Calculated properties

compound, symmetry, case, theory, surface formation energy [J/m²]
columbite cobalt(II) niobate(100) slab, -, terminated by half a layer of Co over O, r2SCAN+U, 1.14
orthorhombic Zr3Co(010) slab, Cmcm, terminated by Zr over 2 Zr, DFT-r2SCAN, 1.49